DFT results

Within transition-state theory on optB88-vdW//r2SCAN+rVV10 (no better than guessing on published processes), the initial uptake of HfCl4 after the inhibitor 3-hexyne (100 Pa; a layer with a one-molecule gap in each cell wherever it stays) on bare W(110) versus amorphous SiO2 with 4.1 OH per nm² (precursor at 10 Pa) (remark: r2SCAN+rVV10 missed its lab check on sticking probabilities; first steps on ideal surfaces, not a film's selectivity; one patch of a glass that a learned potential made; the slab has a lower form; this approach missed its lab check on selectivity; uptake on W(110) is rough) is found to have a log10 of the ratio of the uptake rate on W(110) to that on SiO2 at 150 °C of -0.6.